[r²SCAN] defect complex of an oxygen vacancy and an added chlorine atom near the a-SiO2/a-InGaZnO4 heterointerface, within non-crystalline InGaZnO4, 6.4 Å from interface no. 1 (remark: one site in one model; a nearby site is lower; a lower state of another sort isn't counted; a lower structure may be missing; not checked against measurements): Cl binding energy with EF at the valence band edge of a-InGaZnO4 (free-atom reference, positive = bound) = 1.80 eV, binding energy of Cl relative to a free Cl atom (positive if bound), Fermi level at midgap of amorphous InGaZnO4 = 2.56 eV, binding energy of Cl relative to a free Cl atom (positive if bound), Fermi level at the CBM of amorphous InGaZnO4 = 3.32 eV
[HSE06 on r²SCAN+rVV10 geometries] strontium-doped HfO2, monoclinic P21/c polymorph, 3.12% cation-site substitution, 1.56% of O sites vacant as compensation, film constrained in plane to the (001) net of the polar phase, biaxially strained by -2%, own lowest-energy orientation, alloy modeled by one Hf31SrO63 SQS (remark: not checked against measurements): HOMO offset relative to the polar Pca2_1 film, with levels aligned at the anions = -0.04 eV, conduction band minimum relative to that of the polar Pca21 film (aligned at the anions) = 0.07 eV
[harmonic transition-state theory on rev-vdW-DF2] reaction Al(CH3)(Cp)* → Al(CH3)* + (Cp)* on Al/Rh-terminated RhAl(110) (remark: this method missed its lab check on barriers): decadic logarithm of the forward rate coefficient in s⁻¹ at 200 °C = 10.5, decadic logarithm of the forward rate coefficient in s⁻¹ at 300 °C = 11.0, decadic logarithm of the forward rate coefficient in s⁻¹ at 400 °C = 11.4, log10 kb (s⁻¹ per site, unit coverages) at 300 °C = 9.5
[PBEsol on HSE06 geometries] α-quartz SiO2, nearest-neighbor O_{i}–As_{Si} pair, charge 0, spin 1/2, about C1 symmetry, nucleus: As with 5 O at 1.71 to 1.78 Å, part of the defect, 1.72 Å from the atom with the most spin: quadrupole coupling constant e²qQ/h of ⁷⁵As = -55.2 MHz, integrated spin magnetization in the atom's Voronoi volume = -0.019 electrons
[LAK on r²SCAN geometries] amorphous In2O3 (a-In2O3), O atom (bonded to 3 In at 2.07 to 2.17 Å), non-defective cell, melt-quench realization 4 (remark: such values missed their lab check; a learned potential made the glass): C_Q (e²qQ/h) of ¹⁷O = 3.96 MHz
[r²SCAN+rVV10] clean cubic TaN(100) in a distorted geometry, O atom (bonded to N, and to Ta of the surface) of intact adsorbed N2O, adsorbed at an areal density of 0.65/nm² (remark: the thin slab distorts; the surface is metastable, as it has a lower form; at best metastable, as a reacted form is lower): d_O-N = 1.47 Å, O(adsorbate)-Ta(surface) bond distance = 1.97 Å, vertical position with respect to the top non-H surface atom prior to adsorption = 1.6 Å
[ωB97M-V//ωB97X-D3(BJ)] gas-phase ligand exchange NbH3Cp2 + SiH3N(CH3)2 → NbH2(N(CH3)2)Cp2 + SiH4 (remark: not checked against measurements): Δ‡H at 298 K (singlet PES, referenced to separated reactants) = 150.6 kJ mol⁻¹
[rev-vdW-DF2//r²SCAN+rVV10] β-Si3N4(0001) with surface group densities of 6.0 nm⁻² (OH) and 6.0 nm⁻² (NH), reaction O-H* + MoO2Br2 → O-MoOBr2(OH)*, supercell area of 1.50 nm² (remark: not checked against measurements; the slab has a lower form): reaction energy to the adsorbed products, relative to the separated reactants = -0.36 eV
[GGA-PBEsol] B interstitial at the coincidence-lattice interface between tetragonal MoSi2(110) and Si-terminated 3C-SiC(111), one solute atom per 0.71 nm², with SiC strained -2% and -2.3% to fit a 4:9 surface-cell match at 0.1° rotation (remark: the same calculation in r2SCAN missed its lab check; an idealized interface, with no sites tried inside the SiC; a lower, rearranged form isn't counted): free-surface minus interface segregation energy per solute atom (Rice-Wang, negative = embrittling), with the solute on the MoSi2 fracture surface = 0.03 eV
[ωB97M-V without VV10//ωB97X-D3(BJ)] gaseous SiH(NMe2)3, name: tris(dimethylamino)silane (3DMAS): total dipole moment = 0.69 D
[TASK on r²SCAN+rVV10 geometries] short-circuited SrNbO3/KNbO3/SrNbO3 (001) capacitor with a tetragonal P4mm film and SrO-terminated electrodes, single-domain NbO2-terminated slab, 17 cation layers thick, cubic perovskite SrNbO3 constrained to the slab's in-plane lattice, abrupt contacts (remark: the same calculation in r2SCAN+rVV10 missed its lab check; sensitive to the k-mesh; carriers spilled into the film in r2SCAN+rVV10, so barriers and fields reflect a pinned band edge, not the interface; rough, as the potential in the film isn't linear; includes any change in the interface's bonding): change in electron Schottky barrier height on polarization reversal (P away from minus toward the electrode) = -0.11 eV
[rev-vdW-DF2//r²SCAN+rVV10] bare Co(0001) slab, reaction Ru(tmm)(CO)3 → C7H5O3Ru* + H* (by C-H scission; Ru(tmm)(CO)3 = tricarbonyl(trimethylenemethane)ruthenium) at a full inhibitor layer of acetylacetone (enol) (bound by Hacac → C5H7O2* + ½ H2; 2.7 per nm²), supercell area of 1.47 nm² (remark: not checked against measurements; an unconfirmed saddle; the inhibitors move aside, over an unknown barrier; the top may be a constrained point on the way into the layer): saddle-point energy relative to the isolated reactants = 1.48 eV, ETS − EIS, with the adsorbed state as initial state (IS) = 1.92 eV, shift of the transition-state energy by the inhibitor, inhibited less uninhibited surface, each at its best site = 3.66 eV
[r²SCAN+rVV10] double vacancy of adjoining Mo and S sites in an unsupported 2H-phase MoS2 monolayer (remark: not checked against measurements): energy of formation of the charge-neutral defect, using elemental bcc Mo and α-phase S as references = 8.26 eV, energy of formation when neutral, molybdenum-rich environment = 6.87 eV, energy of formation when neutral, sulfur-rich environment = 5.48 eV
[r²SCAN-D4/SMD//B3LYP-D4] aqueous cleavage of the Si-O bond of Si(OH)2(O⁻)-OSiH3 (a cluster model of SiO2 in an alkali) by water (helped by H3PO4), 3 added explicit waters, c(etchant) = 1 mol/L, along the associative path (remark: this method missed its lab check): G(reactant complex) − G(separated reactants) at 25 °C = -62.1 kJ mol⁻¹, ΔG‡(TS1) vs. separated reactants (Si–O formation, 25 °C) = -12.5 kJ mol⁻¹, free-energy difference at 25 °C (first intermediate, an adduct, minus separated reactants) = -19.8 kJ mol⁻¹, ΔG(IM2) relative to isolated reactants (adduct, T = 25 °C) = -13.5 kJ mol⁻¹, Gibbs energy of the third reaction intermediate (adduct) minus the summed Gibbs energies of the individual reactants at 25 °C = -4.6 kJ mol⁻¹, fourth transition-state free energy with respect to infinitely separated reactants (silicon–oxygen bond cleavage, 25 °C) = -0.9 kJ mol⁻¹
[optB88-vdW//rev-vdW-DF2] Al(C2H5)Cl2 adsorbed on Al/Ir-terminated IrAl(110) (remark: the same calculation in rev-vdW-DF2 missed its lab check): adsorption energy E_ads (negative = bound) = -2.06 eV, formation energy ΔEf with respect to solid aluminum and gaseous CH4, HCl and H2 = -3.07 eV
[ωB97M-V/SMD//B3LYP-D4 with no outer waters] the aqueous conversion of [Zn(CH4N2O)(H2O)5]²⁺ (octahedral, singlet, ligand bound by 1 carbonyl O) to [Zn(CH4N2O)(H2O)4]²⁺ (trigonal bipyramidal, singlet, ligand bound by 1 carbonyl O), balanced by liquid water; ligand, in any protonation state: urea (remark: not checked against measurements): standard Gibbs energy change at 25 °C = 13.1 kJ mol⁻¹